Computed values

Calculations on the etch step (*O)3Si(CH3) + HCl(g) → (*O)3SiCl + CH4(g) (HCl replacing CH3) on α-cristobalite SiO2(101) with 4.9 single silanols per nm² (1.63 nm² cell) with rev-vdW-DF2//r2SCAN+rVV10 (remark: not checked against measurements) yield a reactant adsorption energy (negative if bound) of -0.36 eV, a reaction energy ΔEr (free reactants → free products) of -0.80 eV, a net energy change from separated reactants to separated products at the best site located of -0.90 eV, an adsorbed product complex energy with respect to the isolated reactants of -0.92 eV and a desorption energy of the gas-phase product of 0.13 eV.
With r2SCAN+rVV10, we obtain for the reaction SiH2Cl2(g) → SiHCl2* + H* (dissociative adsorption) at the two atoms of one dimer (bare Si and bare Si) on otherwise Cl-covered Si(001)-2×1 (2.36 nm² cell) (remark: not checked against measurements) an adsorption energy before reaction (negative if bound) of -0.65 eV and a reaction energy relative to the separated reactants of -2.33 eV.